formula, case, theory, remark, result
amorphous Al2O3 with 7.2 OH per 100 Å² of surface, "reaction [CHO2]* + Mo(CO)6 → [CHO2]Mo(CO)5* + CO at a full inhibitor layer of HCOOH (bound by HCOOH + OH* → CHO2* + H2O; 4.5 per nm²), less one molecule per cell,, 1.11 nm² cell, gas at 10 Pa", transition-state theory on r²SCAN+rVV10, not checked against measurements; an unconfirmed saddle; one patch of a glass that a learned potential made; the slab has a lower form; with estimated vibrations, Arrhenius activation energy of the reaction from the adsorbed state (250 °C) 1.31 eV; log10 of the prefactor of the reaction from the adsorbed state in s⁻¹ (250 °C) 12.3; log10 of the rate constant of the reaction from the adsorbed state in s⁻¹ (250 °C) -0.3; log10 of the reverse rate constant in s⁻¹ (250 °C) 7.6; log10 of the reaction probability per collision (250 °C) -11.2
bare TiN(100), "reaction Ru(EtCp)(dmpd) → Ru(dmpd)* + EtCp* (Ru(EtCp)(dmpd) = (2,4-dimethylpentadienyl)(ethylcyclopentadienyl)ruthenium) at a full inhibitor layer of acetylacetone (enol) (bound by Hacac → C5H7O2* + ½ H2; 3.4 per nm²), 1.78 nm² cell, gas at 10 Pa", transition-state theory on optB88-vdW//r²SCAN+rVV10, "not checked against measurements; a surface atom is drawn up, over an unknown barrier; from a constrained structure, not a true saddle; its electronic state is in doubt; with estimated vibrations", Arrhenius activation energy of the reaction from the adsorbed state (250 °C) 5.45 eV; log10 of the rate constant of the reaction from the adsorbed state in s⁻¹ (250 °C) -38.7; log10 of the reaction probability per collision (250 °C) -51.4
amorphous SiO2 with 4.1 OH per 100 Å² of surface, "reaction Mo(CO)6 → Mo(CO)5* + CO at a full inhibitor layer of benzotriazole (bound by benzotriazole + OH* → C6H4N3* + H2O; 2.1 per nm²), 1.45 nm² cell, gas at 10 Pa", transition-state theory on ωB97M-V//r²SCAN+rVV10, not checked against measurements; one patch of a glass that a learned potential made; the slab has a lower form; with estimated vibrations, Arrhenius activation energy of the reaction from the adsorbed state (250 °C) 1.33 eV; log10 of the rate constant of the reaction from the adsorbed state in s⁻¹ (250 °C) -0.6; log10 of the reverse rate constant in s⁻¹ (250 °C) 7.0; Arrhenius activation energy of desorption of the gaseous product (250 °C) 0.14 eV; log10 of the rate constant of desorption of the gaseous product in s⁻¹ (250 °C) 12.2; log10 of the reaction probability per collision (250 °C) -10.6
amorphous Ta2O5 with 4.7 OH per 100 Å² of surface, "reaction O-H* + Ru(dmpd)2 → O-Ru(dmpd)* + Hdmpd (Ru(dmpd)2 = bis(2,4-dimethylpentadienyl)ruthenium), 1.27 nm² cell, gas at 10 Pa", transition-state theory on rev-vdW-DF2//r²SCAN+rVV10, this method missed its lab check on sticking probabilities; a higher saddle may lie on the way; an upper limit; one patch of a glass that a learned potential made; the slab has a lower form, Arrhenius activation energy of the reaction from the adsorbed state (250 °C) 0.35 eV; log10 of the rate constant of the reaction from the adsorbed state in s⁻¹ (250 °C) 9.2; log10 of the reaction probability per collision (250 °C) -1.1
amorphous HfO2 with 6.7 OH per 100 Å² of surface, "reaction [C4H10O3P]H* + Hf(OtBu)4 → [C4H10O3P]Hf(OtBu)3* + tBuOH (Hf(OtBu)4 = tetrakis(tert-butoxo)hafnium) at a full inhibitor layer of butylphosphonic acid (bound by BuPO3H2 + OH* → PC4H10O3* + H2O; 3.3 per nm²), 1.19 nm² cell, gas at 10 Pa", transition-state theory on rev-vdW-DF2//r²SCAN+rVV10, not checked against measurements; crowded by its periodic images; one patch of a glass that a learned potential made; with estimated vibrations, Arrhenius activation energy of the reaction from the adsorbed state (250 °C) 1.59 eV; log10 of the rate constant of the reaction from the adsorbed state in s⁻¹ (250 °C) -5.0
Cu2O(100) with 5.6 bridging OH per nm² (a model of copper's native oxide), "reaction [C4H9O3P]H* + HfCl4 → [C4H9O3P]HfCl3* + HCl at a full inhibitor layer of butylphosphonic acid (bound by BuPO3H2 + OH* → PC4H10O3* + H2O; 5.6 per nm²), 1.43 nm² cell, gas at 10 Pa", transition-state theory on HSE06-D3(BJ)//r²SCAN+rVV10, "not checked against measurements; from a constrained structure, not a true saddle; with estimated vibrations", Arrhenius activation energy of the reaction from the adsorbed state (250 °C) 4.38 eV; log10 of the rate constant of the reaction from the adsorbed state in s⁻¹ (250 °C) -29.7; log10 of the reaction probability per collision (250 °C) -43.6
"amorphous Si3N4, surface groups: 4.3 NH2/nm² + 4.3 NH/nm²", "reaction [C5H7O2]* + Ti(NMe2)4 → NMe2* + [C5H7O2]Ti(NMe2)3 (Ti(NMe2)4 = tetrakis(dimethylamido)titanium) at a full inhibitor layer of acetylacetone (enol) (bound by Hacac + NH2* → C5H7O2* + NH3; 3.4 per nm²), 1.16 nm² cell, gas at 10 Pa", transition-state theory on r²SCAN+rVV10, "not checked against measurements; from a constrained structure, not a true saddle; its edge-sharing tetrahedra may be unusually reactive; one patch of a glass that a learned potential made; the slab has a lower form; with estimated vibrations", Arrhenius activation energy of the reaction from the adsorbed state (250 °C) 5.29 eV; log10 of the prefactor of the reaction from the adsorbed state in s⁻¹ (250 °C) 10.9; log10 of the rate constant of the reaction from the adsorbed state in s⁻¹ (250 °C) -40.1; log10 of the reaction probability per collision (250 °C) -53.0
bare (110) face of tungsten, "reaction Mo(cht)(CO)3 → Mo(cht)(CO)2* + CO* (Mo(cht)(CO)3 = tricarbonyl(cycloheptatriene)molybdenum) at a full inhibitor layer of bis(dimethylamino)dimethylsilane (bound by SiMe2(NMe2)2 → SiC4H12N* + C2H6N*; 1.3 per nm²), 1.48 nm² cell, gas at 10 Pa", transition-state theory on optB88-vdW//r²SCAN+rVV10, "not checked against measurements; from a constrained structure, not a true saddle; the inhibitors move aside, over an unknown barrier; the rate leaves out the wait in a deeper state, so may be far too fast; the top may be a constrained point on the way into the layer; with estimated vibrations", Arrhenius activation energy of the reaction from the adsorbed state (250 °C) 1.90 eV; log10 of the rate constant of the reaction from the adsorbed state in s⁻¹ (250 °C) -9.0; log10 of the reaction probability per collision (250 °C) -20.9
bare (0001) face of ruthenium, "reaction Ru(tmm)(CO)3 → Ru(tmm)(CO)2* + CO* (Ru(tmm)(CO)3 = tricarbonyl(trimethylenemethane)ruthenium) at a full inhibitor layer of butanethiol (bound by BuSH → C4H9S* + ½ H2; 5.7 per nm²), 1.57 nm² cell, gas at 10 Pa", transition-state theory on r²SCAN+rVV10, "not checked against measurements; from a constrained structure, not a true saddle; the inhibitors move aside, over an unknown barrier; the top may be a constrained point on the way into the layer; with estimated vibrations", Arrhenius activation energy of the reaction from the adsorbed state (250 °C) 4.13 eV; log10 of the prefactor of the reaction from the adsorbed state in s⁻¹ (250 °C) 12.5; log10 of the rate constant of the reaction from the adsorbed state in s⁻¹ (250 °C) -27.3; log10 of the reaction probability per collision (250 °C) -42.1
bare Cu(111), "reaction [C5H9O2]* + HfCl4 → Cl* + [C5H9O2]HfCl3* at a full inhibitor layer of pivalic acid (bound by tBuCOOH → C5H9O2* + ½ H2; 3.4 per nm²), 1.48 nm² cell, gas at 10 Pa", transition-state theory on r²SCAN+rVV10, "not checked against measurements; from a constrained structure, not a true saddle; the top may be a constrained point on the way into the layer; with estimated vibrations", "Arrhenius activation energy of the reaction from the adsorbed state (250 °C) 0.54 eV; log10 of the prefactor of the reaction from the adsorbed state in s⁻¹ (250 °C) 13.6; log10 of the rate constant of the reaction from the adsorbed state in s⁻¹ (250 °C) 8.4; log10 of the forward rate per site in s⁻¹, ignoring the reverse reaction (250 °C) -1.7"
amorphous TiO2 with 4.1 OH per 100 Å² of surface, "reaction O-[C3H9Si]* + HfCl4 → O-HfCl3* + [C3H9Si]Cl at a full inhibitor layer of (dimethylamino)trimethylsilane (bound by SiMe3(NMe2) + H* → SiC3H9* + C2H7N; 3.4 per nm²), 1.46 nm² cell, gas at 10 Pa", transition-state theory on r²SCAN+rVV10, "not checked against measurements; from a constrained structure, not a true saddle; one patch of a glass that a learned potential made; the top may be a constrained point on the way into the layer; with estimated vibrations", Arrhenius activation energy of the reaction from the adsorbed state (250 °C) 0.46 eV; log10 of the prefactor of the reaction from the adsorbed state in s⁻¹ (250 °C) 12.1; log10 of the rate constant of the reaction from the adsorbed state in s⁻¹ (250 °C) 7.6; log10 of the reaction probability per collision (250 °C) -5.8
clean C54-TiSi2(001), "reaction MoCl5 → MoCl4* + Cl* at a full inhibitor layer of (dimethylamino)trimethylsilane (bound by SiMe3(NMe2) → SiC3H9* + C2H6N*; 1.3 per nm²), 1.57 nm² cell, gas at 10 Pa", transition-state theory on r²SCAN+rVV10, "not checked against measurements; from a constrained structure, not a true saddle; the slab has a lower form; with estimated vibrations", "Arrhenius activation energy of the reaction from the adsorbed state (400 °C) 1.54 eV; log10 of the prefactor of the reaction from the adsorbed state in s⁻¹ (400 °C) 13.2; log10 of the rate constant of the reaction from the adsorbed state in s⁻¹ (400 °C) 1.7; log10 of the forward rate per site in s⁻¹, ignoring the reverse reaction (400 °C) 1.6"
dimerized Ge(100)-(2×1) surface saturated with one H atom per dimer atom, "reaction Ge-H* + BuSH → Ge-SBu* + H2 (BuSH = butanethiol), 1.28 nm² cell, gas at 10 Pa", transition-state theory on rev-vdW-DF2//r²SCAN+rVV10, this method missed its lab check on sticking probabilities, Arrhenius activation energy of the reaction from the adsorbed state (250 °C) 1.40 eV; log10 of the rate constant of the reaction from the adsorbed state in s⁻¹ (250 °C) -1.3; log10 of the reverse rate constant in s⁻¹ (250 °C) -7.1; log10 of the reaction probability per collision (250 °C) -15.4